Ba2MgHgP2F2 (P-4m2), (112) face by r²SCAN+rVV10 -> surface energy σ 0.87 J/m²